First-principles data

formula, functional, diffusion barrier [eV]
"Ge diffusion via the O–Si⁴⁺–O path at the SiO₂/Si(001) interface (model A, around site 17, ∠Si–O–Si = 142° and 165°)", "HSE06 (VASP, on relaxed structures, force limit: 0.015)", 0.85
"B hopping along Si¹⁺-Si¹⁺-O at a Si(110)/SiO2 interface, model A (entry 29: Si-Si 2.38 Å, Si-O-Si 143°)", "HSE06 (VASP, on relaxed structures, force limit: 0.028)", 1.27
"C migration along the Si⁰–Si²⁺–O path at the Si(001)/SiO₂ interface (model A, entry 38, Si–Si distance 2.34 Å, Si–O–Si angle 143°)", "r2SCAN (VASP, relaxed, arrangements: 3, test path: True)", 3.89
"sulfur diffusion via the Si²⁺–O–Si⁴⁺ bridge (across site 27, ∠Si–O–Si = 161°) in Si(001)/SiO₂ interface model A", "HSE06 (VASP, on relaxed structures)", 1.51
"Si(001)/SiO₂ interface (model A, ε = -0.3%) with Si hopping via O-Si⁴⁺-O around site 17 (θ(Si-O-Si) = 142°, 165°)", "r2SCAN (VASP, on a learned potential's structure)", 0.35
"P migration along the Si⁰-Si³⁺-O pathway at the Si(110)/SiO₂ interface (model C, entry 40, Si-Si bond length 2.34 Å, Si-O-Si bond angle 140°)", PET-MAD (a learned potential), 2.02
"O hopping along Si⁰-Si²⁺-O at a Si(001)/SiO2 interface, model B (entry 35: Si-Si 2.42 Å, Si-O-Si 145°) with charge +1", "r2SCAN (CP2K, relaxed, arrangements: 3, mesh: 1, test path: True)", 6.41
"Si migration along the Si⁰–Ge–O pathway (Ge substituted for Si³⁺) at the Si(110)/SiO₂ interface (model D, entry 28, Si–Si distance 2.34 Å, Si–O–Si angle 139°)", "r2SCAN (VASP, relaxed, force limit: 0.015, mesh: 3)", 0.86
O hopping along O-V(for Si³⁺)-CH2(for O) in amorphous SiO2 with an oxygen vacancy (around 110: Si-O-Si 148° and 155°), "HSE06 (VASP, on a learned potential's structure)", 0
"interfacial As hop via Si³⁺-O-Si⁴⁺ ((110) Si/SiO₂, model A, crossing site 6, θ(Si-O-Si) = 131°)", "HSE06 (VASP, on relaxed structures, arrangements: 3, test path: True)", 0.76